MnNiAs(110) slab (space group F-43m), 4.0 Å thick
functional: PBE
mean distance to the nearest neighbour: 2.363 Å
distance between the film's outermost nuclei: 1.966 Å
shortest distance between two atoms: 2.353 Å

orthorhombic chromium arsenide(100) slab, 8.4 Å thick
functional: PBEsol
remark: doubtful: the cells may differ in a second way, such as a distortion that only some of them made, so their differences needn't come from the stated change
mean distance to the nearest neighbour: 2.429 Å
distance between the film's outermost nuclei: 8.772 Å
shortest distance between two atoms: 2.373 Å

InAl3N4(010) slab (space group Cm), 6.4 Å thick
functional: PBEsol
mean distance to the nearest neighbour: 1.862 Å
distance between the film's outermost nuclei: 5.124 Å
shortest distance between two atoms: 1.797 Å

GeAlAsSe (space group P4/mmm), (110) surface, 16.4 Å film
functional: PBE
mean distance to the nearest neighbour: 2.619 Å
distance between the film's outermost nuclei: 13.94 Å
shortest distance between two atoms: 2.526 Å

MoGeSi(110) slab (space group I4mm), 9.3 Å thick
functional: PBE
mean distance to the nearest neighbour: 2.571 Å
distance between the film's outermost nuclei: 7.189 Å
shortest distance between two atoms: 2.519 Å

NiAs-type chromium monotelluride(11-20) slab, 6.0 Å thick
functional: PBEsol
mean distance to the nearest neighbour: 2.695 Å
distance between the film's outermost nuclei: 4.164 Å
shortest distance between two atoms: 2.680 Å

AlCu(100) slab (space group C2/m), 3.8 Å thick
functional: r2SCAN
mean distance to the nearest neighbour: 2.523 Å
distance between the film's outermost nuclei: 2.178 Å
shortest distance between two atoms: 2.500 Å

Ga2AlAsSb2(11-20) slab (space group P3m1), 6.5 Å thick
functional: PBE
mean distance to the nearest neighbour: 2.581 Å
distance between the film's outermost nuclei: 4.947 Å
shortest distance between two atoms: 2.453 Å